Computed values

| Compound | Space group | Case | Theory | Remark | Result |
|---|---|---|---|---|---|
| CaCo₂Ga₂ | I4/mmm | in the unit cell of CaCo₂Si₂ | LDA | - | density of states within about 0.2 eV of the Fermi energy 0.679 states/eV per atom |
| Ba₂WO₅ | Pnma | +1% (001) biaxial strain | r2SCAN | - | energy difference ΔE with respect to the unstrained lattice 1.183 meV atom⁻¹; mean in-plane stress (negative in compression) 1.465 GPa |
| VMo₈ | I4/mmm | - | r2SCAN+SOC | - | computed bandgap energy 0.00 eV |
| Mn2IrO4 | Imma | Imma order with 62% unlike pairs | PBEsol | not the ground state | magnetic moment per atom 1.02 Bohr magnetons per atom |
| Sr4ZnCdSi4O2S12 | P-4 | - | HSE06 | - | average volume per atom 23.1 Å³ per atom |
| Sr₆TaO₈ | Fm3̄m | - | WC | doubtful: it includes the strain energy of another functional's geometry | ΔH_f -2.83 eV per atom |
| K₂TeI₆ | R3̄ | - | optB88-vdW | - | orientationally averaged effective hole mass (harmonic average) 1.073 m0; polycrystalline shear modulus in the Voigt-Reuss-Hill approximation 4.60 GPa; aggregate Young's modulus Y (VRH) 12.41 GPa; elastic stiffness coefficient c11 21.16 GPa; elastic stiffness coefficient c12 11.02 GPa |
| Sc2Se2Te | Immm | +0.5% biaxial strain in the (001) plane | r2SCAN | - | average volume per atom 27.2 Å³ per atom |
| H₈TiN₂F₆ | P3̄m1 | at 1 gigapascals | r2SCAN | - | computed bandgap energy 5.60 eV |
| YZrTiNi9 | R3m | -1% biaxial strain in the (0001) plane | HSE06 | - | computed bandgap energy 0.00 eV |
| Pt₅Zn₃ | Cmmm | uniaxial strain ε = -2% along [001] | r2SCAN | - | cell length a 7.453 Å; lattice parameter b 8.003 Å; c-axis lattice parameter 3.893 Å; ρ 16.76 g/cm3; ⟨d_NN⟩ 2.655 Å; shortest bond length from Pt to its first coordination sphere 2.583 Å |
| YMn₃Ga₉ | C2/m | - | r2SCAN | - | density of states within about 0.4 eV of the Fermi energy 0.427 states/eV per atom; degree of spin polarisation around E_F -26.18 %; largest on-site spin moment 3.255 μB |
| ZnN₆ | C2 | at 2 gigapascals | r2SCAN | - | strong optical absorption onset E_onset at 10 μm⁻¹ 4.214 eV; optical reflectance for 589 nm light 12.61 %; n at 589 nm 2.101; k (589 nm) 0.000; n at 193 nm 1.424; k (193 nm) 2.376 |
| MoCo4Pt | F-43m | - | MACE-MPA-0 (machine-learned potential) | - | longitudinal wave velocity of the polycrystalline aggregate 5.431 km/s; v_t (polycrystal) 2.920 km/s; Debye temperature derived from elastic moduli 423.4 K |
| Ca2Fe2Ge2N | C2/m | - | MACE-MPA-0 (machine-learned potential) | - | polycrystalline shear modulus in the Voigt-Reuss-Hill approximation 38.86 GPa; aggregate Young's modulus Y (VRH) 96.61 GPa; Hill-averaged Poisson ratio 0.243; longitudinal wave velocity of the polycrystalline aggregate 4.783 km/s; v_t (polycrystal) 2.787 km/s; Debye temperature derived from elastic moduli 360.4 K |
| Ga₂Se₂Te | I4₁md | - | evGW0@r2SCAN | - | computed bandgap energy 3.14 eV |